DFT results

transition-state theory on rev-vdW-DF2//r2SCAN+rVV10 gives the reaction SiMe3(NMe2) → C5H14NSi* + H* (by C-H scission; SiMe3(NMe2) = (dimethylamino)trimethylsilane) on clean tungsten (110) surface (supercell area 1.13 nm², p_gas = 10 Pa) (remark: this method missed its lab check on sticking probabilities; assumes that the H is carried off) a log10 of the net rate per site in s⁻¹, ignoring competing reactions (150 °C) of 4.4, a log10 of the net rate per site in s⁻¹, ignoring competing reactions (250 °C) of 4.3, a log10 of the net rate per site in s⁻¹, ignoring competing reactions (350 °C) of 3.8 and a log10 of the net rate per site in s⁻¹, ignoring competing reactions (450 °C) of 3.1.
transition-state theory on rev-vdW-DF2//r2SCAN+rVV10 predicts that the reaction OH* + BuNH2 → C4H10N* + H2O (BuNH2 = butylamine) on amorphous HfO2 with 6.7 OH/nm² (supercell area 1.19 nm², p_gas = 10 Pa) (remark: this method missed its lab check on sticking probabilities; one patch of a glass that a learned potential made) has a log10 of the net rate per site in s⁻¹, ignoring competing reactions (150 °C) of -3.7, a log10 of the net rate per site in s⁻¹, ignoring competing reactions (250 °C) of -2.0, a log10 of the net rate per site in s⁻¹, ignoring competing reactions (350 °C) of -1.3 and a log10 of the net rate per site in s⁻¹, ignoring competing reactions (450 °C) of -0.8.
transition-state theory on optB88-vdW//r2SCAN+rVV10 gives the reaction MoOF4 → MoOF3* + F* at a full inhibitor layer of acetic acid (bound by AcOH + NH2* → C2H3O2* + NH3; 4.3 per nm²) on a-Si3N4 with 4.3 NH2/nm² and 4.3 NH/nm² (supercell area 1.16 nm², p_gas = 10 Pa) (remark: not checked against measurements; from a constrained structure, not a true saddle; its edge-sharing tetrahedra may be unusually reactive; one patch of a glass that a learned potential made; other bonds change too; the product can fall back, so it assumes a further step that takes 1 s; the slab has a lower form; the true top may be higher; with estimated vibrations) a log10 of the net rate per site in s⁻¹, ignoring competing reactions (250 °C) of -0.4, a log10 of the net rate per site in s⁻¹, ignoring competing reactions (400 °C) of -2.5 and a log10 of the net rate per site in s⁻¹, ignoring competing reactions (550 °C) of -4.4.
transition-state theory on ωB97M-V//r2SCAN+rVV10 gives the reaction O-H* + Mo(NtBu)2(NMe2)2 → O-Mo(NtBu)2(NMe2)* + HNMe2 (Mo(NtBu)2(NMe2)2 = bis(tert-butylimido)bis(dimethylamido)molybdenum) at a full inhibitor layer of (dimethylamino)trimethylsilane (bound by SiMe3(NMe2) + H* → SiC3H9* + C2H7N; 2.8 per nm²) on amorphous SiO2 with 4.1 OH/nm² (supercell area 1.45 nm², p_gas = 10 Pa) (remark: not checked against measurements; one patch of a glass that a learned potential made; the slab has a lower form; with estimated vibrations) a log10 of the net rate per site in s⁻¹, ignoring competing reactions (150 °C) of -23.2, a log10 of the net rate per site in s⁻¹, ignoring competing reactions (250 °C) of -20.4 and a log10 of the net rate per site in s⁻¹, ignoring competing reactions (350 °C) of -18.4.
transition-state theory on r2SCAN+rVV10 predicts that the reaction Ru(tmm)(CO)3 → Ru(tmm)(CO)2* + CO* (Ru(tmm)(CO)3 = tricarbonyl(trimethylenemethane)ruthenium) at a full inhibitor layer of 1-hexyne (bound by BuCCH → C6H9* + ½ H2; 6.1 per nm²) on clean copper (111) surface (supercell area 1.48 nm², p_gas = 10 Pa) (remark: not checked against measurements; a surface atom is drawn up, over an unknown barrier; from a constrained structure, not a true saddle; its electronic state is in doubt; the final products' energy is unknown; with estimated vibrations) has a log10 of the net rate per site in s⁻¹, ignoring competing reactions (150 °C) of -39.3, a log10 of the net rate per site in s⁻¹, ignoring competing reactions (250 °C) of -31.9 and a log10 of the net rate per site in s⁻¹, ignoring competing reactions (350 °C) of -26.9.
transition-state theory on rev-vdW-DF2//r2SCAN+rVV10 predicts that the reaction O-H* + HfCpCl3 → O-HfCl3* + CpH (HfCpCl3 = trichloro(cyclopentadienyl)hafnium) on TiN(111) + 1 ML O (next-layer N sites) + 1/3 ML H (on O) (supercell area 0.93 nm², p_gas = 10 Pa) (remark: this method missed its lab check on sticking probabilities; with estimated vibrations) has a log10 of the net rate per site in s⁻¹, ignoring competing reactions (150 °C) of -3.1, a log10 of the net rate per site in s⁻¹, ignoring competing reactions (250 °C) of -2.9, a log10 of the net rate per site in s⁻¹, ignoring competing reactions (350 °C) of -2.8 and a log10 of the net rate per site in s⁻¹, ignoring competing reactions (450 °C) of -2.6.
transition-state theory on rev-vdW-DF2//r2SCAN+rVV10 predicts that the reaction O-H* + MoCp2H2 → O-MoH2(C5H5)* + CpH (MoCp2H2 = bis(cyclopentadienyl)dihydridomolybdenum) on amorphous Al2O3 with 7.2 OH/nm² (supercell area 1.11 nm², p_gas = 10 Pa) (remark: this method missed its lab check on sticking probabilities; one patch of a glass that a learned potential made; the slab has a lower form) has a log10 of the net rate per site in s⁻¹, ignoring competing reactions (150 °C) of -8.0, a log10 of the net rate per site in s⁻¹, ignoring competing reactions (250 °C) of -6.6, a log10 of the net rate per site in s⁻¹, ignoring competing reactions (350 °C) of -5.7 and a log10 of the net rate per site in s⁻¹, ignoring competing reactions (450 °C) of -5.0.
transition-state theory on optB88-vdW//r2SCAN+rVV10 gives the reaction MoCl5 → MoCl4* + Cl* at a full inhibitor layer of benzotriazole (bound by benzotriazole → C6H5N3*; 2.0 per nm²), less one molecule per cell, on clean molybdenum (110) surface (supercell area 1.54 nm², p_gas = 10 Pa) (remark: not checked against measurements; an upper limit; other bonds change too; with estimated vibrations) a log10 of the net rate per site in s⁻¹, ignoring competing reactions (250 °C) of 4.1, a log10 of the net rate per site in s⁻¹, ignoring competing reactions (400 °C) of 4.1 and a log10 of the net rate per site in s⁻¹, ignoring competing reactions (550 °C) of 4.0.